DFT results

amorphous In-Ga oxide (In:Ga = 1:5), O atom (bonded to 2 Ga; 2.83 Å from the defect) at an O vacancy holding one H (charge +1; as H on metal; the missing O was bonded to 1 In and 2 Ga; nearest metals Ga at 1.6 Å, Ga at 2.0 Å, In at 2.5 Å, Ga at 3.3 Å and Ga at 3.6 Å) by LAK on r2SCAN geometries (remark: such values missed their lab check; a learned potential made the glass) → quadrupole coupling C_Q of ¹⁷O -5.00 MHz
amorphous phase of In-Ga-Zn-O with 3:1:1 cation stoichiometry, O atom (bonded to 3 In and 1 Ga; to 3 In without the defect; 3.43 Å from the defect) at interstitial H (charge -1; as a hydroxyl; nearest metals Zn at 2.4 Å, Zn at 2.7 Å, In at 2.7 Å, In at 2.9 Å and In at 2.9 Å) by r²SCAN (remark: not checked against measurements; a learned potential made the glass; metals trap two of the electrons, and in HSE06 such forms are almost never as stable as charge +1; includes a lasting rearrangement of the glass; without the cell's charged background, about 0.2 eV higher per unit of positive charge; with the core hole its sign may differ) → initial-state O 1s binding-energy shift (relative to its element's mean in the defect-free film) 0.37 eV, initial-state O 1s binding-energy shift (relative to the same atom without the defect) 0.14 eV
Hf-on-Si substitution near the interface between an orthorhombic Hf₀.₅Zr₀.₅O₂(100) overlayer and amorphous SiO₂, 4-coordinated site (all O) in amorphous SiO₂, 1.2 Å away from interface 2 by HSE (remark: one site in one model; a metastable level; its rebonding leaves an atom further out short of a bond; this method missed its lab check) → transition level above valence band of orthorhombic Hf0.5Zr0.5O2 (+1/0) 0.84 eV, transition level below conduction band of orthorhombic Hf0.5Zr0.5O2 (+1/0) 4.73 eV, transition level above valence band of amorphous SiO2 (+1/0) 1.32 eV, transition level below conduction band of amorphous SiO2 (+1/0) 6.15 eV
NbB2 [P6/mmm], interstitial Ga by r²SCAN (remark: not checked against measurements; the ideal crystal is unstable in this method; it pushes an atom of B off its site) → solution energy (against bulk Ga) 8.21 eV
gas-phase abstraction Ir(Me-amd)(CO)₂ + NH₂ → Ir(CH₃NC(CH₃)NCH₂)(CO)₂ + NH₃, Me-amd: N,N'-dimethylacetamidinate by transition-state theory with Eckart tunneling on PBE0-D3(BJ)//ωB97X-D3(BJ) (remark: not checked against measurements; overstated, as the saddle lies below the reactants) → log10 of the rate constant in cm³ molecule⁻¹ s⁻¹ (100 °C, high-pressure limit) -11.6, log10 of the rate constant in cm³ molecule⁻¹ s⁻¹ (200 °C, high-pressure limit) -12.2, log10 of the rate constant in cm³ molecule⁻¹ s⁻¹ (300 °C, high-pressure limit) -12.5, log10 of the rate constant in cm³ molecule⁻¹ s⁻¹ (400 °C, high-pressure limit) -12.8
perovskite SrZrO3 with 1 Sc for Zr and 1 Nb for Zr in 8 formula units, lowest arrangement found, stress-free, space group P-1, pseudocubic axes a ≤ b ≤ c by LDA (remark: the same calculation in PBEsol on the r2SCAN+rVV10 structure missed its lab check) → optical permittivity along a 4.73, optical permittivity along b 4.76, optical permittivity along c 4.78
reaction Ru(Me-amd)2(CO)2* → Ru(Me-amd)(CO)2* + Me-amd* on Ru(0001) precovered with 5.0 O per nm², 1.59 nm² cell, Me-amd: N,N'-dimethylacetamidinate by harmonic transition-state theory on RPBE//rev-vdW-DF2 (remark: may be too fast, as any rise to the separated fragments isn't counted; the reactant is unbound in this method, so this means little) → log10 of the forward rate constant in s⁻¹ (200 °C) 9.2, log10 of the forward rate constant in s⁻¹ (300 °C) 10.0, log10 of the forward rate constant in s⁻¹ (400 °C) 10.5
gaseous ZrCl3(dmae), name: trichloro(2-dimethylaminoethoxo)zirconium by ωB97X-D3(BJ) → smallest Cl-Zr-N angle 83 degrees, largest Cl-Zr-N angle 168 degrees, smallest Cl-Zr-O angle 98 degrees, largest Cl-Zr-O angle 126 degrees, N-Zr-O angle 72 degrees
H_i defect in amorphous In-Hf oxide, cation ratio In:Hf = 5:1 by HISS (remark: a learned potential made the glass; leaves out levels buried in the valence band) → standard deviation over sites of the filled Kohn-Sham level of H (charge -1) 0.19 eV
oxygen interstitial in melt-quenched amorphous InGaZnO₄ (3 K/ps), at a site where it rests at charge 0 as a peroxide ion, with O bonded to Zn at 2.08 Å, Ga at 2.20 Å, Zn at 2.21 Å, and O bonded to Ga at 1.93 Å, In at 2.20 Å by DD-PBE0 (remark: a learned potential made the glass; not checked against measurements, and a related check on crystals missed; one site in one model; includes a lasting rearrangement of the glass) → transition level below conduction band (0/-2) 1.45 eV, transition level above valence band (0/-2) 1.98 eV
amorphous phase of In-Ga-Zn-O with 3:1:2 cation stoichiometry, O atom (neighbours Ga at 1.92 Å (which has 5 O), Zn at 2.07 Å (4 O), In at 2.12 Å (4 O), Zn at 2.25 Å (5 O); 3.31 Å from the defect) at an O vacancy (charge 0; the missing O was bonded to 3 In; nearest metals In at 1.9 Å, In at 1.9 Å, In at 2.3 Å, Zn at 3.5 Å and Zn at 3.5 Å) by LAK ΔSCF on r2SCAN geometries (remark: not checked against measurements; a learned potential made the glass) → core-level O 1s binding-energy shift (relative to its element's mean in the defect-free film) 0.40 eV
gallium vacancy in the vicinity of the interface between a pseudomorphic Al₀.₂₅Ga₀.₇₅N layer and GaN(0001), 4.2 Å into the Al0.25Ga0.75N from interface 1, the Ga face, (0001), of GaN against Al0.25Ga0.75N, at a site bonded to 4 N, Fermi level at the VBM of GaN, against α-Ga by HISS (remark: one site in one model; the defect moves or rebonds away from this site; a hybrid's energy for a metal is a doubtful reference; not checked against measurements) → formation energy (charge +2) 6.29 eV